Crystal; Theory; Remark; Φ_Bn [eV]; Φ_Bp [eV]
Pt(111) contact to 1L ZrNCl; r²SCAN+rVV10 with HSE06 band edges; this method failed a lab check: a barrier's change between two contacts, against spectra; 0.667; 2.21
Fm-3m Co2FeAl(100) on Fm-3m NaCl(100); r²SCAN+rVV10 with HSE06 band edges; this method failed a lab check: a barrier's change between two metals on one substrate; 1.88; 4.81